Computed values

With r²SCAN, we obtain for a dilute Bi solute in Ni3N (space group P6322) (remark: it replaces Ni) an enthalpy of solution at saturation of 3.48 eV and a solute relaxation volume of 16.2 Å³ per solute atom.